crystal  case  functional  remark  result
amorphous In-Ga-Zn oxide (In:Ga:Zn = 5:1:3)  Zn atom (bonded to 4 O; 2.57 Å from the defect) at an O vacancy holding two H (charge +2; as one H on metal and a hydroxyl; the missing O was bonded to 2 In, 1 Ga and 1 Zn; nearest metals In at 2.2 Å, Zn at 2.2 Å, In at 2.3 Å, Ga at 2.3 Å and In at 3.4 Å)  r2SCAN meta-GGA  such values missed their lab check; a learned potential made the glass  electric quadrupole interaction constant C_Q(⁶⁷Zn) -13.9 MHz; η_Q 0.69
reaction MoH2Cp2* → MoH2(cyclo[CCHCHCHCH])(Cp)* + H* on Mo(110)  -  rev-vdW-DF2  this method missed its lab check; it probably has a faster way to split  E_TS − E(gas-phase reactant) -3.67 eV
monoclinic Ga₂O₃  Zr(Ga)–Li(Ga) complex, charge 0, spin 1/2, on the Ga site with 4 O at a mean 1.84 Å and the Ga site with 6 O at a mean 2.00 Å, about C1 symmetry, nucleus: O with 3 Ga at 1.85 to 2.00 Å, 2.49 Å from the atom with the most spin  HSE06 hybrid DFT  -  ¹⁷O Fermi contact term -34.5 MHz; axial component of the ¹⁷O hyperfine tensor, (A∥ − A_iso)/2 -23.6 MHz; ¹⁷O NQCC 3.36 MHz; quadrupolar asymmetry parameter η_Q 0.11; net unpaired spin inside the atomic Voronoi polyhedron 0.133 electrons; s contribution to the site's PAW-sphere spin magnetisation 0.005 electrons
HBr attack on a Zn(OH)(H₂O)₂-SH cluster representing ZnS with Zn–S bond rupture in aqueous medium  3 extra explicit H2O, [preassociated etchant] = 1 M, direct route, no adduct  r2SCAN-D4/SMD//B3LYP-D4  this method missed its lab check; the metal has fewer neighbors than in many solids, so may react far more easily than its film; the metal may hold too few waters; ωB97M-V's barriers on metals are below measured ones  Gibbs energy of activation at 25 °C taken as the largest increase from the reactants or any preceding minimum on or off the reaction path 62.9 kJ/mol; log₁₀(k_TST/s⁻¹) per bond (25 °C, [preassociated etchant] = 1 M) 1.8
polar o-HfO₂ with 6.25% of the cations replaced by Lu and 1.56% of the O sites left vacant as compensation  Hf₃₀Lu₂O₆₃ SQS (one configuration), (001) film strained biaxially by -2%, collective polarization reversal with role reversal of polar and spacer layers  DFT (PBEsol)  the same calculation in r2SCAN+rVV10 missed its lab check; real films switch at far lower fields  intrinsic switching field from the maximum slope of the energy path, forward 14.2 MV/cm; intrinsic coercive field from the maximum slope of the switching path, backward 12.4 MV/cm
Si–H bond-breaking reaction of the model silicon cluster Si(SiH₃)₃-H with water in the aqueous phase  model with 6 extra explicit waters, reacting directly in pure water without forming an adduct  LC-ωPBE-D3(BJ)/SMD//B3LYP-D4  this method missed its lab check  activation free energy at 25 °C (largest rise from the reactants or any earlier minimum) 138.5 kJ/mol; log10 k (Eyring, per bond, k in s⁻¹, 25 °C, pure water) -11.5
gaseous YCp2H  name: bis(cyclopentadienyl)hydridoyttrium  ωB97M-V//ωB97X-D3(BJ)  -  energy of the rearranged cation relative to the cation at the neutral geometry -1.55 eV
Ge(111)-H surface  reaction CH3(g) + H* → CH4(g) (abstraction by a radical) at a surface Ge atom, surface cell area 1.25 nm²  HSE06-D3(BJ)//r2SCAN+rVV10 with a CCSD(T) cluster correction  not checked against measurements; its electronic state is in doubt  E_rxn with the gaseous product still adsorbed, relative to the separated reactants -1.66 eV; energy of desorption of the gaseous product 0.11 eV
F on N's site with added H near the interface of Si3N4 on the polar faces of GaN  6.1 Å deep in GaN, interface 1, Ga-face (0001) GaN/Si₃N₄  TASK  one site in one model; a metastable level in HSE06; the same calculation in HSE06 missed its lab check  thermodynamic charge transition level ε(+3/+2) referenced to the GaN valence band maximum 2.31 eV; thermodynamic charge transition level ε(+2/+1) referenced to the GaN valence band maximum 0.06 eV
the reaction SiH3Cl* → SiH2Cl* + H* on Si-terminated PtSi(011) (axes b < a < c) precovered with 15.8 Si per nm²  1.58 nm² cell  harmonic transition-state theory on rev-vdW-DF2  this method missed its lab check on clean surfaces' barriers; the search may have missed a lower arrangement of the layer  log10 of the rate constant of the forward reaction in s⁻¹ at 200 °C 6.0; log10 of the rate constant of the forward reaction in s⁻¹ at 300 °C 6.9; log10 of the rate constant of the forward reaction in s⁻¹ at 400 °C 7.6; log10 of the reactive sticking probability at 300 °C -5.1
2×1 Si₀.₅Ge₀.₅(001) with an adlayer of hydrogen everywhere but the reacting site  band of the antisymmetric deformation of GeH3 bonded to Si (4 modes per cell) at the reacting site after the step Ge2H6(g) → GeH3* + GeH3* (at the two atoms of one dimer (bare Si and bare Si)), 2.5 nm² supercell  r2SCAN+rVV10  the product may have lower forms  intensity-weighted average harmonic wavenumber 879 cm^-1; ω_harm (D in place of H) 624 cm^-1
charge-compensated Sc-doped tetragonal ZrO₂ (P42/nmc) with Sc on 12.5% of cation sites and vacancies on 3.12% of O sites  coherent with the (001) plane of the polar phase at 0% biaxial strain, in its own most stable orientation, one SQS supercell (Zr₂₈Sc₄O₆₂)  DFT-LDA  the same calculation in r2SCAN+rVV10 missed its lab check  ΔE relative to the polar Pca2_1 film -21.5 meV per formula unit
BaZrO₃ perovskite with combined Bi_Ba and K_Ba substitution (1 and 1 per 8 f.u.)  lowest-energy ordering sampled, stress-free Pm structure, pseudocubic axes labeled so that a ≤ b ≤ c  DFT (PBEsol)  not checked against measurements  unit-cell edge length a 4.151 Å; b lattice parameter 4.179 Å; unit-cell edge length c 4.190 Å; unit-cell volume per formula unit (V/Z) 72.68 Å3; mean bridging-anion bond angle between neighbouring octahedra 170.0 deg; maximum lattice angle deviation from 90° 0.3 deg
perovskite SrTiO₃ with 2 Na substituting for Sr and 1 O vacancy per 8 formula units  lowest in energy of the arrangements tried, cell shape and volume relaxed, space group P1  HSE06 on r2SCAN+rVV10 geometries  not checked against measurements; its symmetry isn't settled  theoretical band gap E_g 3.47 eV
aqueous-phase B–O bond scission by H2O in the B(OH)₂–OSi(OH)₃ cluster model of borosilicate glass  associative route in pure H₂O, 6 explicit waters in addition to the reactants  PBE0-D3(BJ)/SMD//B3LYP-D4  this method missed its lab check; in ωB97M-V/SMD it lies below a neighboring minimum, so is no barrier from that side  TS2 free energy referenced to the free reactants (H-transfer step, T = 25 °C) 16.6 kJ/mol; Gibbs free energy of the fourth transition state (B-O bond cleavage) relative to the separated reactants at 25 °C 36.5 kJ/mol
MgZnO2 (Pmc21) with W on 6.25% of the Zn sites (1.3×10²¹ cm⁻³)  ordered alloy, periodic array of neutral dopants, at the undoped r2SCAN lattice, site symmetry 1, no spin-orbit coupling  r2SCAN meta-GGA  not checked against measurements; another form is close in energy, and other methods may prefer it  first moment of the lowest minority-spin W d conduction-band level above the VBM 4.17 eV; lower edge of the lowest minority-spin W d band in the conduction band relative to the VBM 3.63 eV; top of the lowest tungsten d level, minority spin, in the conduction band, above the valence band edge 4.48 eV; occupation of the lowest W d level in the conduction band in the minority-spin channel 0.0 %; W weight of the lowest minority-spin W d level in the conduction band 66 %